Simulation summary

Ge(001)-(2×1) with all other surface sites capped by Cl, reaction Br* + H* → HBr(g) (recombinative desorption) at the two atoms of one dimer (Ge-Br and Ge-H), 2.56 nm² simulation cell | transition-state theory on RPBE//r²SCAN+rVV10 (remark: r2SCAN+rVV10 missed its lab check on barriers; the products lie above the transition state) | log10 k (k in s⁻¹) at 300 °C 2.1 | log10 k (k in s⁻¹) at 400 °C 3.7 | log10 k (k in s⁻¹) at 500 °C 4.9
amorphous oxide of In and Zn in the atomic ratio 1:3, O atom (bonded to 5 Zn; 2.49 Å from the defect) at interstitial H (charge +1; as a hydroxyl; nearest metals Zn at 2.2 Å, Zn at 2.3 Å, Zn at 2.5 Å, Zn at 2.7 Å and Zn at 2.7 Å) | LAK on r²SCAN geometries (remark: such values missed their lab check; a learned potential made the glass) | C_Q(¹⁷O) -1.94 MHz
hafnium zirconium oxide HfZrO₄ (Pc), complex of Sc replacing Hf and W replacing Hf, ordered alloy, ground-state structure in each charge state | hybrid DFT (HSE06) (remark: the supercell may bias an open shell's anisotropy; not checked against measurements) | biaxial strain coefficient of the formation energy, (001) plane, tensile strain positive, charge state q = 0 78 meV/% | formation energy change per unit tensile strain under [100] uniaxial stress, defect charge 0 23 meV/%
gaseous RhCp(SMe2), name: (cyclopentadienyl)(dimethyl sulfide)rhodium | G0W0@ωB97X-D3(BJ)//ωB97X-D3(BJ) (remark: not checked against measurements; a ground state's spin is unsure) | binding energy of occupied level 1, counted from the highest, with levels of like energy grouped 6.1 eV | binding energy of occupied level 2, counted from the highest, with levels of like energy grouped 6.3 eV | binding energy of occupied level 3, counted from the highest, with levels of like energy grouped 6.9 eV | binding energy of occupied level 4, counted from the highest, with levels of like energy grouped 7.5 eV | binding energy of occupied level 5, counted from the highest, with levels of like energy grouped 7.7 eV | binding energy of occupied level 6, counted from the highest, with levels of like energy grouped 7.8 eV
amorphous oxide of Ga and Zn in the atomic ratio 5:1, Ga atom (bonded to 6 O; to 5 O without the defect; 2.47 Å from the defect) at interstitial H (charge -1; as a hydroxyl; nearest metals Ga at 2.4 Å, Ga at 2.5 Å, Ga at 2.8 Å, Ga at 3.0 Å and Ga at 3.2 Å) | LAK on r²SCAN geometries (remark: such values missed their lab check; a learned potential made the glass; metals trap two of the electrons; includes a lasting rearrangement of the glass; the sign means little, as η is near 1) | gallium-71 quadrupolar coupling C_Q -11.0 MHz
m-HfO₂, complex of La replacing Hf and Nb replacing Hf, charge -1, spin 1/2, about C1 symmetry, nucleus: Hf with 7 O at 2.05 to 2.23 Å, 3.38 Å from the atom with the most spin | r²SCAN on HSE06 geometries | spin-up minus spin-down electron count in the atom's Voronoi cell 0.007 electrons
adsorbate-free W (110) facet, surface W atom (bonded to 10 W, and to 2 C of the adsorbate; 0.1 Å above the adsorbate-free surface's top heavy atom) beside intact adsorbed Mo(C6H6)2, coverage 0.88 × 10¹⁴ cm⁻² | r²SCAN ΔSCF on r²SCAN+rVV10 geometries (remark: its lab check passed, but had no case like this; partly dissociated, with a bond stretched by over 18%) | binding energy of the W 4f7/2 photoemission line (zero at the Fermi level, calibrated using one measured line) 31.11 eV | binding energy offset of the tungsten 4f7/2 photoemission peak from the substrate's own peak -0.28 eV | initial-state component of the W 4f7/2 binding energy shift with respect to the substrate line -0.20 eV | ΔBE_final(W 4f7/2) vs. substrate peak -0.08 eV
amorphous In-Ga-Zn oxide (In:Ga:Zn = 2:1:1), H atom (of a hydroxyl; nearest O at 0.983 and 2.06 Å; its O has Zn at 2.00 Å (which has 4 O), In at 2.26 Å (5 O), In at 2.40 Å (5 O)) at interstitial H (charge +1; as a hydroxyl; nearest metals Zn at 2.6 Å, In at 2.7 Å, In at 3.0 Å, In at 3.0 Å and In at 3.0 Å) | HSE06 on r²SCAN geometries (remark: such values missed their lab check, which had only other elements; a learned potential made the glass; includes a lasting rearrangement of the glass) | ²H quadrupolar coupling constant (C_Q) 0.245 MHz | EFG tensor asymmetry 0.05